First-principles data

Task: estimate the ωB97X-D3(BJ) result for the product complex of the gas-phase ligand exchange Cu(acac)2 + Zn(C2H5)2 → Cu(C2H5)(acac) + Zn(C2H5)(acac) (doublet; acac: acetylacetonate).
Answer: r_Zn–O (bond formed during the reaction) 2.03 Å and Zn-O MBO (bond formed on reaction) 0.72

Q: What does B3LYP-D4/C-PCM give for the intermediate in the aqueous cleavage of the Zn-O bond of Zn(OH)(H2O)2-OSn(OH)3 (a cluster model of an oxide of In, Ga, Zn or Sn, such as IGZO or ITO) by HF (3 further explicit waters, etchant at 1 mol/L, a path on which the metal first binds the new group; at this point: with the bond whole and a new group other than water on the metal)?
A: The interatomic distance r(Zn-O) for the bond to the departing group is 1.997 Å, the Zn–F distance to the incoming group is 1.873 Å and the bond angle between the newly attached and departing groups is 121 °.

Q: What does ωB97X-D3(BJ) give for the gas-phase reaction ZnCl2 + HCOOH → Zn(HCOO)Cl + HCl?
A: The r_Zn–O (new bond in product 1) is 2.03 Å, the MBO(Zn–O) for the new bond in the first product is 0.99, the q_Zn (Hirshfeld, product 1) is 0.61 e, the length of the new hydrogen–chlorine bond in the second reaction product is 1.28 Å and the BO_Mayer(H–Cl) of the new bond in product 2 is 0.99.

Task: estimate the B3LYP-D4/C-PCM result for the transition state in the aqueous cleavage of the Zn-O bond of Zn(OH)(H2O)2-OZn(OH)(H2O)2 (a cluster model of an oxide of In, Ga, Zn or Sn, such as IGZO or ITO) by OH⁻ (3 further explicit waters, etchant at 1 mol/L, hydrolysis; at this point: Zn-O forms and Zn-O breaks).
Answer: interatomic distance r(Zn-O) for the bond to the departing group 2.596 Å, modulus of the imaginary frequency ωi 126 cm-1, forming Zn–O bond distance 2.159 Å and bond angle between the attacking and departing groups 63 °

Task: estimate the ωB97X-D3(BJ) result for gaseous Zn(OtBu)⁻ (singlet, anion of: (tert-butoxo)zinc).
Answer: d(Zn–O) 2.010 Å

Q: What does ωB97X-D3(BJ) give for gaseous Zn(OiPr)⁻ (singlet, anion of: isopropoxozinc)?
A: The d(Zn–O) is 2.010 Å.

Q: What does ωB97X-D3(BJ) give for gaseous Zn(OEt)2 (name: diethoxozinc)?
A: The Zn–O interatomic distance (central atom to ligand) is 1.771 Å and the angle between two Zn–O bonds is 175 °.

Q: What does B3LYP-D4/C-PCM give for the first intermediate in the aqueous cleavage of the Zn-O bond of Zn(OH)(H2O)2-OSn(OH)3 (a cluster model of an oxide of In, Ga, Zn or Sn, such as IGZO or ITO) by HF with H3O⁺ (3 further explicit waters, etchant at 1 mol/L, its parts already together, a path on which the metal first binds the new group; at this point: with the bond whole and a new group other than water on the metal)?
A: The interatomic distance r(Zn-O) for the bond to the departing group is 2.046 Å, the Zn–F distance to the incoming group is 2.004 Å and the bond angle between the newly attached and departing groups is 89 °.

Q: What does B3LYP-D4/C-PCM give for the transition state in the aqueous cleavage of the Zn-O bond of Zn(OH)(H2O)2-OSn(OH)3 (a cluster model of an oxide of In, Ga, Zn or Sn, such as IGZO or ITO) by acid hydrolysis with H3O⁺ (3 further explicit waters, etchant at 1 mol/L, hydrolysis; at this point: Zn-O breaks)?
A: The interatomic distance r(Zn-O) for the bond to the departing group is 2.808 Å and the modulus of the imaginary frequency ωi is 83 cm-1.

Q: What does PBE0-D3(BJ) give for gaseous Zn(hfac)2 (hfac: hexafluoroacetylacetonato)?
A: The d(Zn-O), centre to ligand is 1.941 Å, the q_IAO of the central Zn is 1.55 e and the QTAIM atomic charge q(Zn) at the central atom is 1.41 e.

Q: What does ωB97X-D3(BJ) give for the transition state of the gas-phase ligand exchange Cu(acac)2 + Zn(C2H5)2 → Cu(C2H5)(acac) + Zn(C2H5)(acac) (doublet path; acac: acetylacetonate)?
A: The forming Zn–O bond length is 2.25 Å and the Mayer bond order (MBO) of the Zn–O bond being formed is 0.12.

Task: estimate the B3LYP-D4/C-PCM result for the second transition state in the aqueous cleavage of the Zn-O bond of Zn(OH)(H2O)2-OSn(OH)3 (a cluster model of an oxide of In, Ga, Zn or Sn, such as IGZO or ITO) by HF2⁻ (3 further explicit waters, etchant at 1 mol/L, a path on which the metal first binds the new group; at this point: Zn-F forms).
Answer: interatomic distance r(Zn-O) for the bond to the departing group 1.979 Å, modulus of the imaginary frequency ωi 104 cm-1, forming Zn–F bond distance 2.572 Å and bond angle between the attacking and departing groups 85 °

Q: What does B3LYP-D4/C-PCM give for the first transition state in the aqueous cleavage of the Zn-O bond of Zn(OH)(H2O)2-OZn(OH)(H2O)2 (a cluster model of an oxide of In, Ga, Zn or Sn, such as IGZO or ITO) by NH2OH (by its O) (3 further explicit waters, etchant at 1 mol/L, a path on which the metal first binds the new group; at this point: Zn-O forms)?
A: The interatomic distance r(Zn-O) for the bond to the departing group is 1.978 Å, the modulus of the imaginary frequency ωi is 90 cm-1, the forming Zn–O bond distance is 2.900 Å and the bond angle between the attacking and departing groups is 75 °.

Q: What does B3LYP-D4/C-PCM give for the transition state in the aqueous cleavage of the Zn-O bond of Zn(OH)(H2O)2-OIn(OH)2(H2O) (a cluster model of an oxide of In, Ga, Zn or Sn, such as IGZO or ITO) by acid hydrolysis with H3O⁺ (3 further explicit waters, etchant at 1 mol/L, hydrolysis; at this point: Zn-O breaks)?
A: The interatomic distance r(Zn-O) for the bond to the departing group is 2.782 Å and the modulus of the imaginary frequency ωi is 95 cm-1.

Q: What does ωB97X-D3(BJ) give for the product complex of the gas-phase ligand exchange Al(CH3CH(CH3)O)(CH3)2 + Zn(C2H5)2 → Al(C2H5)(CH3)2 + Zn(CH3CH(CH3)O)(C2H5) (singlet)?
A: The r_Zn–O (bond formed during the reaction) is 1.96 Å and the Zn-O MBO (bond formed on reaction) is 0.43.

Q: What does B3LYP-D4/C-PCM give for the first transition state in the aqueous cleavage of the Zn-O bond of Zn(OH)(H2O)2-OZn(OH)(H2O)2 (a cluster model of an oxide of In, Ga, Zn or Sn, such as IGZO or ITO) by HF (3 further explicit waters, etchant at 1 mol/L, a path on which the metal first binds the new group; at this point: Zn-F forms)?
A: The interatomic distance r(Zn-O) for the bond to the departing group is 1.944 Å, the modulus of the imaginary frequency ωi is 108 cm-1, the forming Zn–F bond distance is 2.598 Å and the bond angle between the attacking and departing groups is 87 °.

Task: estimate the ωB97X-D3(BJ) result for gaseous ZnO⁺ (doublet, cation of: zinc monoxide).
Answer: d(Zn–O) 1.792 Å

Task: estimate the B3LYP-D4/C-PCM result for the second transition state in the aqueous cleavage of the Zn-O bond of Zn(OH)(H2O)2-OZn(OH)(H2O)2 (a cluster model of an oxide of In, Ga, Zn or Sn, such as IGZO or ITO) by acetic acid (3 further explicit waters, etchant at 1 mol/L, a path on which the metal first binds the new group; at this point: Zn-O breaks).
Answer: interatomic distance r(Zn-O) for the bond to the departing group 2.633 Å and modulus of the imaginary frequency ωi 113 cm-1

Q: What does B3LYP-D4/C-PCM give for the third intermediate in the aqueous cleavage of the Zn-O bond of Zn(OH)(H2O)2-OGa(OH)2(H2O) (a cluster model of an oxide of In, Ga, Zn or Sn, such as IGZO or ITO) by oxalic acid (3 further explicit waters, etchant at 1 mol/L, a path on which the metal first binds the new group; at this point: with the bond whole and a new group other than water on the metal)?
A: The interatomic distance r(Zn-O) for the bond to the departing group is 2.117 Å.

Task: estimate the B3LYP-D4/C-PCM result for the second transition state in the aqueous cleavage of the Zn-O bond of Zn(OH)(H2O)2-OZn(OH)(H2O)2 (a cluster model of an oxide of In, Ga, Zn or Sn, such as IGZO or ITO) by two HF (3 further explicit waters, etchant at 1 mol/L, its parts already together, a path on which the metal first binds the new group; at this point: H transfer).
Answer: interatomic distance r(Zn-O) for the bond to the departing group 1.999 Å and modulus of the imaginary frequency ωi 507 cm-1